DFT results

DD-r2SCANH with spin-orbit coupling run on BaCO3 (barium carbonate) (space group R3m) finished: theoretical energy gap = 8.6 eV